First-principles data

According to DD-RSH-CAM with spin-orbit coupling, La2MgO4 [Cmce] has a theoretical band gap of 5.90 eV.
According to B3LYP, monoclinic Pb7Ti16SnO48 [C2/m] has a magnetic moment of 0.00 μB per atom.
According to r2SCAN meta-GGA, rhombohedral Lu2CSe [R-3m] has a magnetic moment of 0.00 μB per atom.
According to r2SCAN meta-GGA, rhombohedral Ba4ZrO6 [R-3c] has an elongation of the equilibrium shape of 1.356, a flatness of the equilibrium shape of 1, a share of the equilibrium shape on its main form of face of 41 %, a mean surface energy of the equilibrium shape of 0.73 J/m², a formation energy of a 5 nm particle of -2.995 eV per atom and a sphericity of the equilibrium shape of 0.94.